Calculated properties

Cd2Zn3Se4Te (R3m) (in the unit cell of Mg2Zn3Se4Te) was studied in GGA-PBEsol, where its lowest ω_opt(Γ) (< 0 if imaginary) equals 18.61 cm⁻¹.
Within GGA-PBEsol, Cd4Cu4As3P (I4mm) is found to have a lowest ω_opt(Γ) (< 0 if imaginary) of 38.36 cm⁻¹.
Li2MgZnBi2 (P-4m2) was studied in HSE06, where its lowest ω_opt(Γ) (< 0 if imaginary) equals 44.51 cm⁻¹.
Nb2W5 (R-3m) (+1% biaxial strain in the (0001) plane) was studied in GGA-PBEsol, where its lowest ω_opt(Γ) (< 0 if imaginary) equals 139.9 cm⁻¹.